r2SCAN+SOC run on MgHgSeS (space group R3m, #160), n-type conduction (remark: The undoped crystal's own electrons and holes change the coefficient by 10 μV/K or more up to 10¹⁸ per cm³ at 900 K, and the second set's often at heavier doping and lower temperature too. Those values hang on the gap, and on giving electrons and holes the same relaxation time. r2SCAN usually makes a gap too narrow. HSE06 gives these bands a gap of 1.12 eV) finished: Seebeck coefficient at 900 K (doping 1e+18 per cm³) = -343 μV/K, Seebeck coefficient at 900 K (doping 1e+19 per cm³) = -186 μV/K, Seebeck coefficient at 900 K (doping 1e+20 per cm³) = -68 μV/K
r2SCAN+U and HSE06 run on ZnCrTiS4 (space group Imma) finished: highest polar longitudinal frequency = 409 cm-1